Calculated properties

| crystal | space group | method | result |
|---|---|---|---|
| ordered W0.5Mo0.5Se0.5S1.5 | P-6m2, no. 187 | r2SCAN+rVV10 | DOS effective mass md* of the conduction band 1.3 m₀; CB effective density of states at 300 K 3.7e+19 cm^-3; spacing of the two lowest CBs 0.35 eV; hole effective mass 0.78 m₀; valence-band density-of-states effective mass 0.76 m₀; NV (300 K) 1.7e+19 cm^-3 |
| Sc4YLiS8 | R3m, no. 160 | DFT (r2SCAN) | DOS effective mass md* of the conduction band 1.2 m₀; CB effective density of states at 300 K 3.1e+19 cm^-3; spacing of the two lowest CBs 0.00 eV; hole effective mass 1.6 m₀; valence-band density-of-states effective mass 2.7 m₀; NV (300 K) 1.1e+20 cm^-3 |
| Y2Cu2O5 | Pnma | DFT (r2SCAN) | DOS effective mass md* of the conduction band 6.6 m₀; CB effective density of states at 300 K 4.3e+20 cm^-3; spacing of the two lowest conduction bands in the spin channel of the CBM 0.00 eV; hole effective mass 6.1 m₀; valence-band density-of-states effective mass 8.0 m₀; NV (300 K) 5.7e+20 cm^-3 |
| Cs3Ge2Br5Cl2 | I4/mmm | r2SCAN+rVV10 | DOS effective mass md* of the conduction band 0.87 m₀; CB effective density of states at 300 K 2e+19 cm^-3; spacing of the two lowest CBs 0.00 eV; hole effective mass 0.14 m₀; valence-band density-of-states effective mass 0.42 m₀; NV (300 K) 6.7e+18 cm^-3 |
| Ti3Sm3O8Se2 | P2_1/m, no. 11 | r2SCAN+U | DOS effective mass md* of the conduction band 2.5 m₀; CB effective density of states at 300 K 9.8e+19 cm^-3; spacing of the two lowest conduction bands in the spin channel of the CBM 0.20 eV; hole effective mass 16 m₀; valence-band density-of-states effective mass 15 m₀; NV (300 K) 1.5e+21 cm^-3 |
| Pu3PbTl2O12 | C2, no. 5 | DFT (r2SCAN) | DOS effective mass md* of the conduction band 11 m₀; CB effective density of states at 300 K 9.7e+20 cm^-3; spacing of the two lowest conduction bands in the spin channel of the CBM 0.00 eV; hole effective mass 9.0 m₀; valence-band density-of-states effective mass 7.0 m₀; NV (300 K) 4.7e+20 cm^-3 |
| Al3CuP2Se2 | P-4m2, no. 115 | DFT (r2SCAN) | DOS effective mass md* of the conduction band 0.95 m₀; CB effective density of states at 300 K 2.3e+19 cm^-3; spacing of the two lowest CBs 0.00 eV; hole effective mass 1.3 m₀; valence-band density-of-states effective mass 3.6 m₀; NV (300 K) 1.7e+20 cm^-3 |
| CdZrF6 | Fm-3m | DFT (r2SCAN) | DOS effective mass md* of the conduction band 0.70 m₀; CB effective density of states at 300 K 1.5e+19 cm^-3; spacing of the two lowest CBs 0.57 eV; hole effective mass 1.2 m₀; valence-band density-of-states effective mass 11 m₀; NV (300 K) 9.6e+20 cm^-3 |
| ZnEuB5O10 | P2_1/c, no. 14 | DFT (r2SCAN) | DOS effective mass md* of the conduction band 13 m₀; CB effective density of states at 300 K 1.1e+21 cm^-3; spacing of the two lowest conduction bands in the spin channel of the CBM 0.00 eV; energy separation to the opposite-spin conduction band minimum 3.90 eV; hole effective mass 12 m₀; valence-band density-of-states effective mass 5.7 m₀ |
| InS | P-6m2 | r2SCAN+rVV10 | DOS effective mass md* of the conduction band 0.18 m₀; CB effective density of states at 300 K 1.9e+18 cm^-3; spacing of the two lowest CBs 0.79 eV; hole effective mass 0.42 m₀; valence-band density-of-states effective mass 0.86 m₀; NV (300 K) 2e+19 cm^-3 |
| CsLi2BaBr5 | P4/mmm | r2SCAN+rVV10 | DOS effective mass md* of the conduction band 0.79 m₀; CB effective density of states at 300 K 1.8e+19 cm^-3; spacing of the two lowest CBs 0.51 eV; hole effective mass 1.7 m₀; valence-band density-of-states effective mass 5.3 m₀; NV (300 K) 3.1e+20 cm^-3 |
| VBiSbO6 | C2/c, no. 15 | r2SCAN+U | DOS effective mass md* of the conduction band 3.4 m₀; CB effective density of states at 300 K 1.6e+20 cm^-3; spacing of the two lowest conduction bands in the spin channel of the CBM 0.00 eV; energy separation to the opposite-spin conduction band minimum 0.62 eV; hole effective mass 1.6 m₀; valence-band density-of-states effective mass 0.99 m₀ |
| Na2SbF6 | P42/mnm | DFT (r2SCAN) | DOS effective mass md* of the conduction band 5.7 m₀; CB effective density of states at 300 K 3.4e+20 cm^-3; spacing of the two lowest conduction bands in the spin channel of the CBM 0.00 eV; hole effective mass 6.4 m₀; valence-band density-of-states effective mass 8.3 m₀; NV (300 K) 6e+20 cm^-3 |
| BiSr3P | P2_1/c, no. 14 | r2SCAN+rVV10 | DOS effective mass md* of the conduction band 0.19 m₀; CB effective density of states at 300 K 2.1e+18 cm^-3; spacing of the two lowest CBs 0.55 eV; hole effective mass 1.6 m₀; valence-band density-of-states effective mass 3.1 m₀; NV (300 K) 1.3e+20 cm^-3 |
| RhK2O2F | P-3m1, no. 164 | DFT (r2SCAN) | DOS effective mass md* of the conduction band 21 m₀; CB effective density of states at 300 K 2.5e+21 cm^-3; spacing of the two lowest CBs 0.59 eV; hole effective mass 7.6 m₀; valence-band density-of-states effective mass 15 m₀; NV (300 K) 1.5e+21 cm^-3 |
| Ga4MnMgSe8 | C2, no. 5 | r2SCAN+rVV10 | DOS effective mass md* of the conduction band 0.27 m₀; CB effective density of states at 300 K 3.6e+18 cm^-3; spacing of the two lowest conduction bands in the spin channel of the CBM 0.27 eV; hole effective mass 2.9 m₀; valence-band density-of-states effective mass 4.4 m₀; NV (300 K) 2.3e+20 cm^-3 |